DFT results

orthorhombic Hf$_{2}$NiSrN$_{4}$ in Cmcm by DFT-r2SCAN → occupation n_3d per Ni atom 8.4, nickel 3d band centre (filled states only, Fermi level at zero) -3.04 eV, occupation n_5d per Hf atom 2.1, hafnium 5d band centre (filled states only, Fermi level at zero) -4.06 eV, occupation n_2p per N atom 4.3, nitrogen 2p band centre (filled states only, Fermi level at zero) -3.78 eV
orthorhombic RhCo$_{5}$Sc$_{6}$ in Cmmm by r2SCAN+SOC → μ$_{orb}$ of Rh (spins ∥ b) 0.006 Bohr magnetons, m$_{orb}$(Rh) for M ∥ a 0.006 Bohr magnetons